evGW0@r²SCAN predicts that tetragonal Ga2Se3 [I41md, #109] ((001) in-plane biaxial strain of -1.2%) has a calculated band gap of 3.34 eV. In the lab, unstrained Ga2Se3 (β, Cc) shows a band gap of 2.04 eV (77 K, indirect, electroabsorption). vdW-DF-C09 predicts that rhombohedral In [R-3m, #166] (remark: doubtful) has a mean Fermi velocity of 11.10 10⁵ m/s. optB88-vdW predicts that rhombohedral MnZrO3 [R-3, #148] has a largest spin moment on one atom of 4.392 μB. PBEsol predicts that AgPd [P4/mmm] (3 + 3 superlattice) has a resistivity times mean free path, ρλ (along c) of 15.12 10⁻¹⁶ Ω m². r2SCAN gives orthorhombic BaSr3O8 [Immm, #71] an electron effective mass of 0.61 m_e. MS2 gives LaAgO [P4/nmm] (remark: doubtful: it includes the strain energy of another functional's geometry) a formation energy of -2.05 eV/atom. r²SCAN+D3(BJ) predicts that ZrS3 [P21/m] has a volume of 20.8 Å³/atom. PET-OMAD-S (machine-learned potential) predicts that monoclinic Ge3C [C2/m, #12] has a bulk modulus of 102 GPa.